Formula, Case, Method, Remark, Paramagnetic-state persistent on-site moment (one Cartesian component) from dynamical mean-field theory on the frontier bands [μB]
pyrochlore Dy2Mo2O7, "u: 3.1, j: 0.32, bands: r2scan, kelvin: 600", "r2SCAN+DMFT on the frontier bands at 600 K with U = 3.1 eV and J = 0.32 eV, paramagnetic", 4f moments left out, 2